| Formula | Symmetry | Case | Method | Result |
|---|---|---|---|---|
| lautite (CuAsS) | - | - | PBEsol | electronic density of states near the Fermi level (within about 0.4 eV) 0.105 states/eV per atom |
| V6MoFe | Pm-3 | - | PBEsol | electronic density of states near the Fermi level (within about 0.4 eV) 1.090 states/eV per atom |
| Cs2 I6 Mo1 | P3̄m1, no. 164 | - | r²SCAN | electronic density of states near the Fermi level (within about 0.4 eV) 0.548 states/eV per atom; degree of spin polarisation around E_F 67.76 %; largest local magnetic moment (spin contribution) 1.962 μB |
| Au6 Ba1 Ca1 Ga2 | P4mm, no. 99 | superlattice, 2/2 stacking | AM05 | electronic density of states near the Fermi level (within about 0.4 eV) 0.411 states/eV per atom |
| Co1 Pd1 Pt6 Si4 | Pm, no. 6 | - | MS-PBEl | electronic density of states near the Fermi level (within about 0.4 eV) 0.332 states/eV per atom |
| Au4CuIn | Cmmm | - | HSE12s | electronic density of states near the Fermi level (within about 0.4 eV) 0.235 states/eV per atom |
| FeRuSi4 | Pmma | 2 + 2 superlattice | rMS-RPBEl | electronic density of states near the Fermi level (within about 0.4 eV) 0.331 states/eV per atom |
| Al2 Cu3 Hf2 Ni1 | P3m1, no. 156 | - | PBEsol | electronic density of states near the Fermi level (within about 0.4 eV) 0.433 states/eV per atom |
| Al1 Au1 | P2₁/m, no. 11 | - | SCAN | electronic density of states near the Fermi level (within about 0.4 eV) 0.221 states/eV per atom |
| Hf4 N2 Ti1 Zr1 | Cmmm, no. 65 | superlattice, 2/2 stacking | HISS | electronic density of states near the Fermi level (within about 0.4 eV) 0.380 states/eV per atom |
| Bi2 Ge1 Hf3 Zr3 | P6̄, no. 174 | superlattice, 1/1 stacking | vdW-DF-cx | electronic density of states near the Fermi level (within about 0.4 eV) 0.791 states/eV per atom |
| Ag3 Al1 | Pmmn, no. 59 | - | OFR2 | electronic density of states near the Fermi level (within about 0.4 eV) 0.307 states/eV per atom |